DFT results

formula & space group & method & remark & energy relative to the composition-weighted average of Mg3BN3 and Zn3BN3 in their P4/mmm forms [meV atom⁻¹] \\
\hline
Mg3Zn3B2N6 & I4mm & LDA & doubtful: it includes the strain energy of another functional's geometry & -26.40 \\